Crystal, Symmetry, Case, Theory, Remark, Result
orthorhombic TiWTa₂C₄, #65, -, r2SCAN, -, heat of formation -0.65 eV/atom
tetragonal Al₂Ga₄Sb₃As₃, #115, -, PBEsol, -, volume per atom 25.7 Å^3/atom
cubic Fe₄RuV, #216, -, PBEsol, doubtful, min. optical phonon freq. at Γ (imag. as negative) 96.20 cm-1
tetragonal ordered CeMnSi₀.₂₅Ge₀.₇₅, #107, -, PBEsol, -, bulk elastic modulus 92 GPa
tetragonal InAuCa₂, #123, -, PET-MAD-S 1.6 (machine-learned potential), -, c44 31.88 GPa; VRH Poisson's ratio 0.270; aggregate compressional wave velocity VP 3.468 km/s; vt (polycrystal) 1.947 km/s; elastic-constant Debye temperature TD 218.1 K
orthorhombic PtSrSb₂, #65, -, OFR2, -, DOS within ~0.2 eV of EF 0.172 states/eV per atom
Ag2Al2STeSe2, C2, +1% biaxial strain in the (001) plane, PBEsol, -, volume per atom 24.6 Å^3/atom
tetragonal Pt₃Pd₃La₄Sr₂, #139, -, PET-MAD-S 1.6 (machine-learned potential), -, c44 11.06 GPa; VRH Poisson's ratio 0.373; aggregate compressional wave velocity VP 3.022 km/s; vt (polycrystal) 1.359 km/s; elastic-constant Debye temperature TD 157.2 K
tetragonal KLiSO₄, #82, -, LDA, doubtful, directional harmonic mean hole mass ⟨1/mh*⟩⁻¹ 6.976 mₑ
tetragonal Nb₃C₂, #127, -, mBEEF, -, heat of formation -0.21 eV/atom
monoclinic AlIn₄As₂NSb₂, #8, -, PET-OMat-S (machine-learned potential), -, frequency of the highest optical mode at Γ in the computed cell 427.8 cm-1
rhombohedral tetraindium tritelluride, #166, constrained to the Bi₄Te₃ lattice, r2SCAN, -, DOS within ~0.2 eV of EF 0.392 states/eV per atom
tetragonal Al₂GaY, #123, -, PBEsol, -, min. optical phonon freq. at Γ (imag. as negative) 105.5 cm-1; phonon-limited basal-plane resistivity at 300 K 11.83 uOhm cm; phonon contribution to the c-axis resistivity at 300 K 10.75 uOhm cm; dimensionless electron–phonon coupling λel-ph 0.396; 300 K electron mean free path 11.17 nm
orthorhombic Sn₄Ni, #69, -, r2SCAN, -, heat of formation -0.01 eV/atom
monoclinic CdMg₂S₃, #9, constrained to the Mg₂ZnS₃ lattice, r2SCAN, -, static relative permittivity 6.5
monoclinic ordered In₀.₇₅Ga₀.₂₅Te₀.₅Se₀.₂₅S₀.₂₅, #8, -, PET-OMAD-S+D3(BJ) (machine-learned potential), -, min. optical phonon freq. at Γ (imag. as negative) 35.77 cm-1
orthorhombic ordered In₀.₂₅Ga₀.₇₅P₀.₇₅As₀.₂₅, #38, -0.5% uniaxial deformation along [001], HSE06, without LO-TO splitting, highest phonon wavenumber at q = 0 (without LO–TO splitting) 366 cm-1
Ag2InO4, I41/a, -, r2SCAN, -, volume per atom 12.0 Å^3/atom
zinc-blende gallium bismuthide, -, -, r2SCAN, -, DOS within ~0.4 eV of EF 0.084 states/eV per atom; VRH shear modulus G 23.63 GPa; Hill-averaged Young's modulus 59.81 GPa; c11 64.64 GPa; c12 31.49 GPa; c44 29.97 GPa
orthorhombic ordered RbGaSi₀.₅Ge₀.₅, #38, -, r²SCANh, -, calculated band gap 0.61 eV
PdSnS4, C2/m, -, rVV10, -, heat of formation -0.41 eV/atom
cubic AlLu, #221, -, LDA, -, DOS within ~0.4 eV of EF 0.423 states/eV per atom
beta-MoSi2, P6222, +1.2% biaxial strain in the (10-10) plane, B1WC, -, calculated minimum direct energy gap 1.298 eV
orthorhombic AuBa₂O₃, #71, -, r2SCAN, -, min. optical phonon freq. at Γ (imag. as negative) 82.19 cm-1